CuCrO2 (C2/m), neutral O interstitial, 32-atom cell | LAK | net spin moment of the cell: 2 μB | largest spin moment on one atom: 2.834 μB
Ge2PBr, Li substituting for Ge (3-fold site) in a sheet, 12.5% Li | DFT (PBE) (remark: doubtful) | net spin moment of the cell: 0.280 μB | largest spin moment on one atom: 0.035 μB
tetragonal Ga2AlAs2P (I-4m2), neutral gallium vacancy (VGa), supercell of 30 atoms | SCAN (remark: doubtful: the moment doesn't fit the electron count, so bands are partly filled on this k-mesh) | net spin moment of the cell: 2.778 μB | largest spin moment on one atom: 0.198 μB
hexagonal Li3Sb (P63/mmc), neutral Li-on-Sb antisite, 24-atom cell | WC (remark: doubtful: the moment doesn't fit the electron count, so bands are partly filled on this k-mesh) | net spin moment of the cell: 1.858 μB | largest spin moment on one atom: 0.082 μB
β-silicon nitride, nitrogen-site carbon (CN) (site 1 of 2), 1 out of 16 | DFT (PBEsol) | net spin moment of the cell: 1 μB | largest spin moment on one atom: 0.733 μB
monoclinic YTaO4 (yttrium tantalate) (P21), oxygen-site hydrogen (HO) (site 2 of 4), 1 out of 16 | DFT (PBE) | net spin moment of the cell: 1 μB | largest spin moment on one atom: 0.177 μB
BAs, Si substituting for B in a sheet, 1 in 16 | DFT (PBEsol) | net spin moment of the cell: 1 μB | largest spin moment on one atom: 0.437 μB
trigonal Hf2S3Se (P3m1), hafnium-site niobium (NbHf) (next to 6 S), -1.5% (0001) epitaxial strain, dopant fraction 1/8 | hybrid DFT (HSE06) (remark: doubtful) | net spin moment of the cell: 0.498 μB | largest spin moment on one atom: 0.281 μB
trigonal GaAlN2 (P3m1), aluminum-site manganese (MnAl) (site 2 of 2), biaxial ε∥ = +2% on (0001), 25% Mn | revPBE | net spin moment of the cell: 4 μB | largest spin moment on one atom: 3.755 μB
tetragonal MgScSe2I (I-4m2), scandium-site zirconium (ZrSc), 1 out of 5 | DFT (PBEsol) (remark: doubtful: the moment doesn't fit the electron count, so bands are partly filled on this k-mesh) | net spin moment of the cell: 0.773 μB | largest spin moment on one atom: 0.344 μB
K2Pb2PSb (P3m1), Si substituting for P, 1 in 4 | PBEsol+D3(BJ) (remark: doubtful) | net spin moment of the cell: 0.111 μB | largest spin moment on one atom: 0.071 μB
trigonal In2Ga2SSe3 (P3m1), gallium-site zinc (ZnGa) (site 2 of 2), 1 out of 8 | DFT-LDA (remark: doubtful: the moment doesn't fit the electron count, so bands are partly filled on this k-mesh) | net spin moment of the cell: 0.513 μB | largest spin moment on one atom: 0.052 μB